r²SCAN+rVV10 predicts that rock-salt MgO with 2 Sc for Mg and 2 N for O in 16 formula units (lowest arrangement found, stress-free, space group Fmmm) (remark: not checked against measurements) has a Sc effective coordination number of 5.9, a maximum Sc displacement from the ideal position of 0.04 Å, a maximum N displacement from the ideal position of 0.02 Å and a maximum O displacement from the ideal position of 0.05 Å.